Task: estimate the r2SCAN meta-GGA result for Rb<sub>2</sub>NaEuF<sub>6</sub> in I4/m.
Answer: magnetisation 0.40 T